Simulation summary

CaTiTeO₆ in No. 163, electrons in the conduction band; HSE06 + SOC; Seebeck coefficient at 900 K (doping 1e+18 per cm³): -694 μV/K; Seebeck coefficient at 900 K (doping 1e+19 per cm³): -496 μV/K; Seebeck coefficient at 900 K (doping 1e+20 per cm³): -298 μV/K; Seebeck coefficient at 900 K (doping 1e+21 per cm³): -107 μV/K
BaAuVTe3 in P21/m; r2SCAN+rVV10 (remark: has imaginary modes); most imaginary phonon frequency: -68 cm-1; highest phonon frequency: 200 cm-1